[PBE0-D3(BJ)/SMD//B3LYP-D4] the aqueous cleavage of the Si-N bond of SiF3-NHSiH3 (a cluster model of silicon nitride) by two HF, 3 further explicit waters, etchant at 1 mol/L, its parts already together, associative path (remark: this method missed its lab check): G_rel of the reactant complex (RC) at 25 °C, with the infinitely separated reactants set to zero = 25.0 kJ mol⁻¹, Gibbs energy of activation for TS1 measured from the separated reactants (Si-F formation and H transfer, 25 °C) = 32.3 kJ mol⁻¹, Gibbs free energy of the first intermediate (adduct) relative to the separated reactants at 25 °C = 8.6 kJ mol⁻¹, relative Gibbs energy of the adduct INT2 (25 °C, separated reactants as zero) = -15.2 kJ mol⁻¹, Gibbs free energy of TS3 (Si–F bond formation with H transfer) relative to the separated reactants at 25 °C = -0.6 kJ mol⁻¹, G(INT3, adduct) − G(separated reactants) at 25 °C = -54.8 kJ mol⁻¹
[r2SCAN-D4/SMD//B3LYP-D4] the aqueous cleavage of the Ge-Si bond of GeH(OH)2-SiH3 (a cluster model of SiGe) by F⁻, 3 further explicit waters, etchant at 1 mol/L, associative path (remark: this method missed its lab check): G_rel of the reactant complex (RC) at 25 °C, with the infinitely separated reactants set to zero = 13.9 kJ mol⁻¹, free energy of the Ge–F bond-forming transition state TS1 relative to the isolated reactants at 25 °C = 37.6 kJ mol⁻¹, Gibbs free energy of the first intermediate (adduct) relative to the separated reactants at 25 °C = 26.8 kJ mol⁻¹, Gibbs energy at 25 °C of the second transition state, where the germanium–silicon bond breaks, referenced to infinitely separated reactants = 123.9 kJ mol⁻¹, Gibbs free energy of the second intermediate (bond cleaved, new group on the central atom) relative to the separated reactants at 25 °C = 114.1 kJ mol⁻¹, relative Gibbs energy of the third transition state (hydrogen transfer, 25 °C, separated reactants = 0) = 110.6 kJ mol⁻¹